Simulation summary

[r²SCAN+U] ludwigite-type NiCoFeO2(BO3): atomic volume = 10 Å³ per atom